Simulation summary

Task: estimate the DD-PBE0 on HSE06 geometries result for S on O's site next to Sr on Hf's site in monoclinic HfO2 [P21/c] (charge -1, spin 1/2, on the O site with 3 Hf at a mean 2.08 Å, about C1 symmetry, nucleus: Sr with 6 O at 2.27 to 2.47 Å and 1 S at 2.92 Å, part of the defect, 2.92 Å from the atom with the most spin) (remark: this charge is never the stable one; the isotropic part lacks core polarization).
Answer: isotropic ⁸⁷Sr hyperfine coupling constant -4.92 MHz and ⁸⁷Sr anisotropic hyperfine coupling b (A∥ = a + 2b) -2.17 MHz

Task: estimate the PBEsol on HSE06 geometries result for the Sr(Zr)-Ta(Zr) associate in monoclinic zirconium(IV) oxide (charge 0, spin 1/2, about C1 symmetry, nucleus: Sr with 7 O at 2.33 to 2.47 Å, part of the defect, 2.38 Å from the atom with the most spin) (remark: this charge is never the stable one; the isotropic part lacks core polarization).
Answer: isotropic ⁸⁷Sr hyperfine coupling constant -13.3 MHz and ⁸⁷Sr anisotropic hyperfine coupling b (A∥ = a + 2b) -5.47 MHz